DFT results

compound, space group, method, result
Pd9Sb2Te, P4/mmm, r2SCAN meta-GGA, "electrons per atom (filled shells, Pd 4d) 9.4; band centre from the Fermi level (filled shells, Pd 4d) -2.89 eV; electrons per atom (filled shells, Sb 5s) 1.6; band centre from the Fermi level (filled shells, Sb 5s) -10.12 eV; electrons per atom (filled shells, Sb 5p) 3.0; band centre from the Fermi level (filled shells, Sb 5p) -5.05 eV"
In4Mn, Im-3m, r2SCAN meta-GGA, volume 24.2 Å³ per atom
B2Co13La3, P6/mmm, r2SCAN meta-GGA, net moment 0.91 μB per atom
K2SbB3O8, P21/c, HSE06 hybrid DFT, computed band gap 5.79 eV
Br9Cs3Cu2Sr, P-3m1, r2SCAN+rVV10, energy above hull 56 meV/atom; cohesive energy 3.18 eV/atom; density 4.67 g/cm³
Ag2GaInS4, I-4, r2SCAN meta-GGA, bulk modulus 63 GPa
Hf4NSe5, C2/m, r2SCAN meta-GGA, permittivity at 633 nm (ε1) 12; permittivity at 633 nm (ε2) 12
Cu2FeSiS4, I-42m, r2SCAN meta-GGA, "electrons per atom (filled shells, Cu 3d) 9.7; band centre from the valence band top (filled shells, Cu 3d) -1.87 eV; electrons per atom (filled shells, Fe 3d) 6.4; band centre from the valence band top (filled shells, Fe 3d) -2.85 eV; electrons per atom (filled shells, Si 3p) 2.2; electrons per atom (filled shells, S 3p) 4.8"
LiNa4O6Re, C2/m, r2SCAN shifted to the HSE06 gap, onset of direct absorption at 1 per μm 3.86 eV; computed onset above band gap 0.27 eV; onset of direct absorption at 10 per μm 4.20 eV; direct absorption at 589 nm 0.00 per μm; efficiency of an ideal solar cell 0.5 μm thick by direct absorption 0.2 %
Fe2PdZr8, C2/m, r2SCAN meta-GGA, field gradient Vzz (Fe) 6.14 ×10²¹ V/m²; field gradient's asymmetry (Fe) 0.02; field gradient Vzz (Pd) -3.64 ×10²¹ V/m²; field gradient's asymmetry (Pd) 0.70; quadrupole coupling size (Pd) 58.1 MHz; highest NQR line (Pd) 16.2 MHz
AgAl6, R-3m, r2SCAN meta-GGA, resistivity times mean free path along worst axis 9.77 ×10⁻¹⁶ Ω m²
CuInNi4Se8, F-43m, r2SCAN meta-GGA, mean Bader charge (Cu) 0.46 e; mean Bader charge (Ni) 0.63 e; mean Bader charge (In) 1.08 e; mean Bader charge (Se) -0.51 e